With r2SCAN meta-GGA, we obtain for an O atom (bonded to 1 Ga and 3 Zn; 3.66 Å from the defect) at interstitial H (charge +1; as a hydroxyl; nearest metals Zn at 2.2 Å, Zn at 2.4 Å, Ga at 2.4 Å, Zn at 2.5 Å and Zn at 2.5 Å) in amorphous indium gallium zinc oxide with an atomic ratio of In:Ga:Zn = 1:3:2 (remark: such values missed their lab check; a learned potential made the glass) a ¹⁷O QCC (C_Q) of -3.13 MHz and a quadrupole asymmetry parameter η of 0.44. With LAK on r2SCAN geometries, we obtain for an O atom (bonded to 2 In, 1 Ga and 1 Zn; 3.84 Å from the defect) at an O vacancy (charge +2; the missing O was bonded to 4 In; nearest metals In at 2.1 Å, In at 2.5 Å, In at 2.6 Å, In at 2.7 Å and Zn at 3.6 Å) in amorphous indium gallium zinc oxide with an atomic ratio of In:Ga:Zn = 2:1:1 (remark: such values missed their lab check; a learned potential made the glass) a ¹⁷O QCC (C_Q) of 2.28 MHz. Calculations on an O atom (bonded to 3 In; 1.64 Å from the defect) at interstitial H (charge +1; as a hydroxyl; nearest metals Zn at 2.4 Å, In at 2.5 Å, In at 2.6 Å, In at 2.7 Å and In at 2.7 Å) in amorphous In-Ga-Zn oxide (In:Ga:Zn = 4:1:1) with LAK on r2SCAN geometries (remark: such values missed their lab check; a learned potential made the glass; the sign means little, as η is near 1) yield a ¹⁷O QCC (C_Q) of -1.15 MHz. Calculations on an O atom (bonded to 1 Ga and 2 Zn; to 1 In, 1 Ga and 2 Zn without the defect; 3.09 Å from the defect) at interstitial H (charge -1; as a hydroxyl; nearest metals Zn at 2.4 Å, Zn at 2.5 Å, Zn at 2.6 Å, In at 3.1 Å and Ga at 3.3 Å) in InGaZnO4 in a low-density amorphous state at 5.24 g/cm³ with HSE06 on r2SCAN geometries (remark: such values missed their lab check; a learned potential made the glass; metals trap two of the electrons, and in HSE06 such forms are almost never as stable as charge +1; includes a lasting rearrangement of the glass) yield a ¹⁷O QCC (C_Q) of 5.28 MHz. Calculations on an O atom (bonded to 1 In and 3 Zn at 1.97 to 2.10 Å) in amorphous indium gallium zinc oxide with an atomic ratio of In:Ga:Zn = 1:1:4 (defect-free quenched configuration #3) with HSE06 on r2SCAN geometries (remark: such values missed their lab check; a learned potential made the glass) yield a ¹⁷O QCC (C_Q) of -3.02 MHz. Calculations on an O atom (bonded to 1 In, 1 Ga and 2 Zn; 2.85 Å from the defect) at an O vacancy (charge 0; the missing O was bonded to 3 In and 1 Ga; nearest metals Ga at 1.6 Å, In at 1.8 Å, In at 2.4 Å, In at 2.7 Å and In at 3.4 Å) in amorphous indium gallium zinc oxide with an atomic ratio of In:Ga:Zn = 3:1:1 with LAK on r2SCAN geometries (remark: such values missed their lab check; a learned potential made the glass) yield a ¹⁷O QCC (C_Q) of -2.29 MHz. Calculations on an O atom (bonded to 3 Ga; 2.88 Å from the defect) at an O vacancy holding one H (charge +1; as H on metal; the missing O was bonded to 3 Ga; nearest metals Ga at 1.8 Å, Ga at 1.8 Å, Ga at 2.6 Å, Ga at 3.1 Å and Ga at 3.4 Å) in Ga2O3 with an amorphous structure with r2SCAN meta-GGA (remark: such values missed their lab check; a learned potential made the glass) yield a ¹⁷O QCC (C_Q) of 6.59 MHz and a quadrupole asymmetry parameter η of 0.28. With LAK on r2SCAN geometries, we obtain for an O atom (bonded to 3 In; 3.37 Å from the defect) at an O vacancy (charge 0; the missing O was bonded to 4 In; nearest metals In at 1.7 Å, In at 2.3 Å, In at 2.6 Å, In at 2.7 Å and Ga at 3.4 Å) in amorphous indium gallium zinc oxide with an atomic ratio of In:Ga:Zn = 10:1:1 (remark: such values missed their lab check; a learned potential made the glass; it may ionize in a larger cell) a ¹⁷O QCC (C_Q) of 4.46 MHz. With r2SCAN meta-GGA, we obtain for an O atom (bonded to 4 In at 2.11 to 2.36 Å) in amorphous In-Ga-Zn oxide (In:Ga:Zn = 3:1:2) (defect-free, quenched sample 6) (remark: such values missed their lab check; a learned potential made the glass) a ¹⁷O QCC (C_Q) of 1.46 MHz and a quadrupole asymmetry parameter η of 0.57. With r2SCAN meta-GGA, we obtain for an O atom (bonded to 3 In and 1 Ga; 2.94 Å from the defect) at interstitial H (charge -1; as H on metal; nearest metals Ga at 1.6 Å, In at 1.9 Å, Ga at 2.7 Å, Zn at 3.1 Å and Ga at 3.2 Å) in amorphous indium gallium zinc oxide with an atomic ratio of In:Ga:Zn = 2:2:1 (remark: such values missed their lab check; a learned potential made the glass; usually not the lowest form at this charge; the sign means little, as η is near 1) a ¹⁷O QCC (C_Q) of 2.99 MHz and a quadrupole asymmetry parameter η of 0.93. With HSE06 on r2SCAN geometries, we obtain for an O atom (bonded to 3 In and 1 Zn; 3.29 Å from the defect) at an O vacancy holding one H (charge -1; as H on metal; the missing O was bonded to 3 In and 1 Zn; nearest metals Zn at 1.8 Å, In at 1.8 Å, In at 2.2 Å, Zn at 2.9 Å and In at 3.2 Å) in amorphous In-Zn oxide (In:Zn = 2:1) (remark: such values missed their lab check; a learned potential made the glass; it may ionize in a larger cell; metals trap two of the electrons, and in HSE06 such forms are almost never as stable as charge +1) a ¹⁷O QCC (C_Q) of -1.19 MHz. Calculations on an O atom (bonded to 1 In and 3 Zn; 3.82 Å from the defect) at interstitial H (charge +1; as a hydroxyl; nearest metals Zn at 2.5 Å, Zn at 2.6 Å, In at 2.6 Å, In at 2.6 Å and Zn at 2.8 Å) in amorphous oxide of In and Zn in the atomic ratio 1:2 with HSE06 on r2SCAN geometries (remark: such values missed their lab check; a learned potential made the glass) yield a ¹⁷O QCC (C_Q) of 2.09 MHz. With LAK on r2SCAN geometries, we obtain for an O atom (bonded to 2 In and 2 Zn at 2.03 to 2.11 Å) in amorphous indium gallium zinc oxide with an atomic ratio of In:Ga:Zn = 1:1:2 (defect-free quenched configuration #1) (remark: such values missed their lab check; a learned potential made the glass) a ¹⁷O QCC (C_Q) of -1.95 MHz. Calculations on an O atom (bonded to 3 In; 3.22 Å from the defect) at interstitial H (charge -1; as H on metal; nearest metals In at 1.9 Å, In at 2.0 Å, In at 3.2 Å, In at 3.4 Å and In at 3.5 Å) in amorphous oxide of In and Ga in the atomic ratio 3:1 with r2SCAN meta-GGA (remark: such values missed their lab check; a learned potential made the glass; usually not the lowest form at this charge) yield a ¹⁷O QCC (C_Q) of 5.06 MHz and a quadrupole asymmetry parameter η of 0.18. With LAK on r2SCAN geometries, we obtain for an O atom (bonded to 2 In and 1 Ga; 3.35 Å from the defect) at an O vacancy (charge +2; the missing O was bonded to 4 In; nearest metals In at 2.3 Å, In at 2.3 Å, In at 2.6 Å, In at 2.6 Å and In at 3.3 Å) in amorphous indium gallium zinc oxide with an atomic ratio of In:Ga:Zn = 4:2:3 (remark: such values missed their lab check; a learned potential made the glass) a ¹⁷O QCC (C_Q) of 4.33 MHz. With r2SCAN meta-GGA, we obtain for an O atom (of a hydroxyl; neighbours Ga at 1.85 Å (which has 4 O), In at 2.13 Å (5 O); H at 0.999 Å; 1.0 Å from the defect) at interstitial H (charge -1; as a hydroxyl; nearest metals Ga at 2.5 Å, Ga at 2.6 Å, Ga at 2.6 Å, In at 2.7 Å and Ga at 3.4 Å) in amorphous indium gallium zinc oxide with an atomic ratio of In:Ga:Zn = 1:2:1 (remark: such values missed their lab check; a learned potential made the glass; metals trap two of the electrons, and in HSE06 such forms are almost never as stable as charge +1; includes a lasting rearrangement of the glass; the sign means little, as η is near 1) a ¹⁷O QCC (C_Q) of 5.17 MHz and a quadrupole asymmetry parameter η of 0.85.